DFT results

| Formula | Space group | Method | r2SCAN superconducting transition temperature from isotropic Eliashberg theory [K] | experimental value |
|---|---|---|---|---|
| TaGe | Pnma | isotropic Eliashberg theory in r²SCAN | 9.7 | - |
| platinum digermanide | Pnnm | isotropic Eliashberg theory in r²SCAN | 0.5 | - |
| ScNi₂Ge | P6₃/mmc | isotropic Eliashberg theory in r²SCAN | 0.0 | - |
| YThAs₂ | R3̄m | isotropic Eliashberg theory in r²SCAN | 0.0 | - |
| Ni₃PtSi₄ | P2₁/m | isotropic Eliashberg theory in r²SCAN | 0.0 | - |
| monoclinic Nb6C5 | C2/m | isotropic Eliashberg theory in r²SCAN | 3.5 | Nb6C5 (phase not stated): superconducting temperature 8.3 K (NbC0.83 with ordered carbon vacancies) |
| AuPb₃ | I4̄2m | isotropic Eliashberg theory in r²SCAN | 4.8 | superconducting temperature 4.4 K (tetragonal) |
| Ho₆BeS₅ | C2/m | isotropic Eliashberg theory in r²SCAN | 0.0 | - |
| Ba₂Pt | R3̄m | isotropic Eliashberg theory in r²SCAN | 0.0 | - |
| ThGeS | I4/mmm | isotropic Eliashberg theory in r²SCAN | 3.6 | - |
| Sr₃Cu₄Zn₄ | Immm | isotropic Eliashberg theory in r²SCAN | 0.4 | - |
| Hf4TiC5 | R-3m | isotropic Eliashberg theory in r²SCAN | 0.0 | - |
| ScTi2N3 | P-3m1 | isotropic Eliashberg theory in r²SCAN | 4.9 | - |
| BaTh₃As₄ | P6₃/mmc | isotropic Eliashberg theory in r²SCAN | 0.0 | - |
| Sc₂TiN₃ | I4/mmm | isotropic Eliashberg theory in r²SCAN | 1.3 | - |
| HfZrCu₂Ga₂ | P6̄m2 | isotropic Eliashberg theory in r²SCAN | 0.0 | - |
| Zr₃ZnO | Cmcm | isotropic Eliashberg theory in r²SCAN | 1.3 | - |
| Mg₂Ga₅ | I4/mmm | isotropic Eliashberg theory in r²SCAN | 0.0 | - |
| Pr₂Cu₂Ge₃ | Cmcm | isotropic Eliashberg theory in r²SCAN | 0.0 | - |
| Pd₂AgGa | P4/mmm | isotropic Eliashberg theory in r²SCAN | 0.0 | - |
| CrB-type niobium monoboride | - | isotropic Eliashberg theory in r²SCAN | 0.0 | superconducting temperature 8.25 K (B_f, low-temperature modification) |